- MoBr$_{2}$* + H* → MoBr* + HBr* on Mo/Si-terminated tetragonal MoSi$_{2}$(110): optB88-vdW//rev-vdW-DF2 (remark: this method puts whole depositions too far uphill) reaction energy (each species adsorbed separately) 1.84 eV